{"formula": "amorphous In-Ga-Zn-O (In:Ga:Zn = 4:1:1)", "case": "O atom (of those within 4 Å) whose 1s level changes most at interstitial H (charge -1)", "xc": "HSE06 on r²SCAN geometries", "remark": "such values missed their lab check; a learned potential made the glass; some sites aren't minima in HSE06; some sites include a lasting rearrangement of the glass; most sites probably have a lower form", "site-averaged magnitude of C_Q for ¹⁷O (16 sites) [MHz]": 3.64, "¹⁷O C_Q magnitude (min of 16 sites) [MHz]": 1.55, "upper end of the range of ¹⁷O C_Q magnitudes across 16 sites [MHz]": 6.31, "¹⁷O NQCC (C_Q) magnitude scatter (1σ, N = 16 sites) [MHz]": 1.50, "mean magnitude of the ¹⁷O quadrupolar coupling constant C_Q over the 3 sites coordinated by 2 In and 1 Zn [MHz]": 3.32, "size of the quadrupole coupling C_Q of ¹⁷O (mean over the 3 sites where it's bonded to 4 In) [MHz]": 2.82}
{"formula": "4H-carborundum", "sg": "P63mc, #186", "case": "C self-interstitial, 4H polytype, charge 0, spin 1, about Cs symmetry, nucleus: Si with 4 C at 1.78 to 1.89 Å, 2.64 Å from the atom with the most spin", "xc": "HSE06", "remark": "the isotropic part lacks core polarization", "eigenvalue of A(²⁹Si) closest to zero [MHz]": -47.1, "intermediate-magnitude principal value of the ²⁹Si hyperfine tensor [MHz]": -47.4, "largest-magnitude principal component of A(²⁹Si) [MHz]": -61.5}
{"formula": "structurally distorted (100)-oriented cubic TaN with a bare surface", "case": "O atom (bonded to C, and to Ta of the surface; O-C 1.28 Å, O-surface Ta 2.10 Å; one of 2 alike) of intact adsorbed Mo(CO)6, coverage 0.65 per nm²", "xc": "PBEsol ΔSCF on r²SCAN+rVV10 geometries", "remark": "its lab check passed, but had no case like this; the thin slab distorts; the surface is metastable, as it has a lower form; the slab is probably too thin, so it may be 0.4 eV off", "O 1s core-level binding energy (CLBE, Fermi-level reference, aligned to one measured peak) [eV]": 531.74}
{"formula": "ZrO2 (polar orthorhombic, Pca2_1) co-doped with Y on 3.12% and Ga on 3.12% of cation sites, with charge-compensating vacancies on 1.56% of the O sublattice", "case": "stress-free, one quasi-random Zr30YGaO63 cell, uniform polarization reversal with oxygen crossing the cation planes, through Pbcm", "xc": "r2SCAN", "remark": "not checked against measurements", "switching barrier E_b [meV per formula unit]": 131.2, "reaction energy of polarization switching, E_final − E_initial, without dopant rearrangement [meV per formula unit]": 3.0, "switched charge density along c divided by two (P_s) [μC cm⁻²]": 69.2}
{"formula": "Sn(NMe2)4 adsorbed on Si(100)-(2×1), with one H on each dimer atom", "case": "coverage 0.85 per nm², intact", "xc": "r²SCAN+rVV10", "remark": "at best metastable, as a reacted form is lower in r2SCAN+rVV10", "Bader charge on the adsorbate (net, positive for electron loss) [e]": 0.00, "ΔE_vac on adsorption [eV]": -0.18}
{"formula": "carbon-doped oxide (SiCOH) with one CH3 per Si (amorphous Si22C22O33H66 model)", "case": "one H2O molecule, at one cell's lowest site, centred 2.51 Å from the nearest atom of the undisturbed glass, closest contact H to O 2.07 Å", "xc": "r²SCAN on r²SCAN+rVV10 geometries", "remark": "not checked against measurements; the glass is a bond-switching model", "solution energy E_sol (gas-phase reference, negative = bound) [eV]": -0.41}
{"formula": "HfO2 (polar orthorhombic, Pca2_1) co-doped with Gd on 12.5% and Si on 6.25% of cation sites, with charge-compensating vacancies on 3.12% of the O sublattice", "case": "stress-free, one quasi-random Hf26Gd4Si2O62 cell, single domain, axis 1 the long one and 3 along the polarization as counted from fluorite", "xc": "r²SCAN+rVV10", "remark": "the polar phase is strongly distorted; functionals disagree widely", "e33 (clamped-ion) [C/m²]": 0.41, "internal-strain term of e33 [C/m²]": -5.26}
{"formula": "the reaction Mo(CH2CHCH2)* + O* → Mo* + CH2CH(CH2)O* on Mo(321)", "xc": "rev-vdW-DF2", "remark": "this method missed its lab check; the saddle is only one stage's, and another may be higher; DFT didn't follow the whole path", "activation energy relative to the separately adsorbed reactants [eV]": 2.66}
{"formula": "CCN* → CN* + C* on Co/Si-terminated CoSi(100)", "xc": "RPBE//rev-vdW-DF2", "remark": "not checked against measurements; the surface itself rearranges", "reaction energy with each species adsorbed separately [eV]": 0.74}
{"formula": "pristine Cu(111)", "case": "Cl atom (bonded to B, and to Cu of the surface) of intact adsorbed BCl2, coverage 1.14 per nm²", "xc": "r²SCAN+rVV10", "r(Cl-B) [Å]": 1.81, "d(Cl–Cu_surf) [Å]": 2.72, "height relative to the topmost heavy atom of the surface before adsorption [Å]": 2.7}
{"formula": "clean Ge(111)-2×2 with adatoms", "case": "reaction PH3(g) → PH2* + H* (dissociative adsorption; PH2 goes to the Ge rest atom and H to the Ge adatom) at an adatom and the nearest rest atom (bare Ge and bare Ge), 1.66 nm² cell", "xc": "transition-state theory on RPBE//r²SCAN+rVV10", "remark": "r2SCAN+rVV10 missed its lab check on barriers", "log10(rate/s⁻¹) per free site from the gas at 1 Torr, 300 °C": -3.7, "log10(rate/s⁻¹) per free site from the gas at 1 Torr, 400 °C": -2.8, "log10(rate/s⁻¹) per free site from the gas at 1 Torr, 500 °C": -2.1}
{"formula": "pseudomorphic V overlayer on Os(0001)", "xc": "r²SCAN+rVV10", "lower principal epitaxial strain with respect to its own bcc (110) (positive = tensile) [%]": -8.2, "algebraically larger principal epitaxial strain, with the film's own bcc (110) as the unstrained reference (tensile positive) [%]": 12.4, "epitaxial strain relative to fcc (111) at the same volume per atom (positive = tensile) [%]": 3.0}
{"formula": "Dy2O3", "sg": "Ia-3", "case": "H on O's site, in the growth that favours it most, with chemical potentials relative to the elements of -1.18 eV for H and -6.32 eV for O", "xc": "r²SCAN with HSE06 band edges", "remark": "the guest's 4f shell is frozen; not checked against measurements", "formation energy at the VBM for charge state +1 [eV]": -3.89, "formation energy at the VBM for charge state -1 [eV]": 5.92, "formation energy with the Fermi level at midgap [eV]": -1.16}
{"formula": "gas-phase dissociative ionization e⁻ + InBr3(OMe2) → InBr2(OMe2) + Br⁺ + 2 e⁻", "xc": "r²SCAN-D4//ωB97X-D3(BJ)", "remark": "not checked against measurements", "0 K thermochemical threshold energy [eV]": 15.19}
{"formula": "gaseous ZnMe(SH)", "case": "name: methyl(sulfanyl)zinc", "xc": "binary-encounter-Bethe (BEB) theory on Hartree-Fock orbitals with an ωB97M-V threshold", "remark": "not checked against measurements", "σ_ion (total, electron impact, 10 eV) [Å²]": 0.0988, "σ_ion (total, electron impact, 12 eV) [Å²]": 0.705, "σ_ion (total, electron impact, 15 eV) [Å²]": 1.97, "σ_ion (total, electron impact, 20 eV) [Å²]": 4.30, "σ_ion (total, electron impact, 30 eV) [Å²]": 7.25, "σ_ion (total, electron impact, 50 eV) [Å²]": 9.52}
{"formula": "gas-phase reaction Ti(N(CH3)2)4 + Si(NH2)4 → Ti(NHSi(NH2)3)(N(CH3)2)3 + HN(CH3)2", "case": "second reactant: a molecular model of an amino group; surface modeled: silicon nitride", "xc": "PBE0-D3(BJ)//ωB97X-D3(BJ)", "remark": "not checked against measurements; another of the model's groups binds in the highest saddle, which may lie too low", "Δ‡H at 298 K (singlet PES, referenced to separated reactants) [kJ mol⁻¹]": 29.6}